DFT results

Within r2SCAN, Ag2CuAl5 (space group Cmmm, no. 65) is found to have a lattice constant a of 5.550 Å, a lattice constant b of 15.95 Å, a lattice constant c of 2.822 Å, a density of 5.508 g/cm³, a mean distance to the nearest neighbour of 2.735 Å and a mean distance from Ag to its 12 nearest neighbours of 2.847 Å.